Calculations on SnSi₄C₅ [Cm] with GFN1-xTB (tight binding) yield a transverse speed of sound in a polycrystal of 5.405 km/s and an elastic Debye temperature of 788.5 K.
Calculations on Sc3HfAg4 [I4/mmm] (I4/mmm order with 50% unlike pairs) with PET-OMat-S (machine-learned potential) yield a transverse speed of sound in a polycrystal of 1.784 km/s and an elastic Debye temperature of 219.8 K.
Calculations on InGeTe2 [Imma] with PET-MAD-S 1.6 (machine-learned potential) yield a transverse speed of sound in a polycrystal of 1.968 km/s and an elastic Debye temperature of 213.3 K.
With MACE-MPA-0 (machine-learned potential), we obtain for HfZr₂CrC₄ [P1̄] (ordered P1̄ structure) a transverse speed of sound in a polycrystal of 4.140 km/s and an elastic Debye temperature of 598.4 K.
Calculations on InAlPAs [P3m1] with r²SCAN yield a transverse speed of sound in a polycrystal of 2.971 km/s and an elastic Debye temperature of 340.4 K.
With DFT-LDA, we obtain for Co₄Al₃Si [P4/mmm] a transverse speed of sound in a polycrystal of 3.695 km/s and an elastic Debye temperature of 558.5 K.
With HSE, we obtain for CaAg₆Sb₂ [P4/mmm] (remark: doubtful) a transverse speed of sound in a polycrystal of 1.442 km/s and an elastic Debye temperature of 172.9 K.
Calculations on TiIr₂ [Pnma] with GGA-PBEsol yield a transverse speed of sound in a polycrystal of 3.028 km/s and an elastic Debye temperature of 413.4 K.
Calculations on TaFeAs [P6̄2m] with HSE (remark: doubtful: it relaxed to a cell whose proportions differ from the given one's by over 8%) yield a transverse speed of sound in a polycrystal of 2.122 km/s and an elastic Debye temperature of 290.9 K.
With r²SCAN, we obtain for CrRuCo₄Al₂ [R3̄m] a transverse speed of sound in a polycrystal of 3.736 km/s and an elastic Debye temperature of 543.2 K.
With r²SCAN, we obtain for FeAl2B2 [P4/mbm] a transverse speed of sound in a polycrystal of 5.478 km/s and an elastic Debye temperature of 852.4 K.
With PET-OMat-S (machine-learned potential), we obtain for Ti₂VIr₂CoAl₂ [I222] a transverse speed of sound in a polycrystal of 3.162 km/s and an elastic Debye temperature of 434.4 K.